Simulation summary

## monoclinic hafnium dioxide (space group P2_1/c), Al_{Hf}-In_{Hf} complex, charge -1, spin 1/2, about C1 symmetry, nucleus: Hf with 7 O at 2.03 to 2.29 Å, 2.13 Å from the atom with the most spin
HSE06 results
remark: this charge is never the stable one; the isotropic part lacks core polarization
¹⁷⁷Hf HFC principal value Aii (lowest in magnitude): -22.7 MHz
principal component of A(¹⁷⁷Hf) with the second-largest magnitude: -24.5 MHz
¹⁷⁷Hf HFC principal value Aii (greatest in magnitude): -25.2 MHz

## α-quartz silicon dioxide (space group P3_221), Hf_{Si}-Na_{i} complex, charge 0, spin 1/2, about C1 symmetry, nucleus: Hf with 4 O at 1.95 to 2.03 Å, part of the defect and with the most spin
HSE06 results
remark: hardly checked against measurements for such a metal; this charge is never the stable one; the orbital term is left out, and may be large; the isotropic part lacks core polarization
¹⁷⁷Hf HFC principal value Aii (lowest in magnitude): 647 MHz
principal component of A(¹⁷⁷Hf) with the second-largest magnitude: 653 MHz
¹⁷⁷Hf HFC principal value Aii (greatest in magnitude): 663 MHz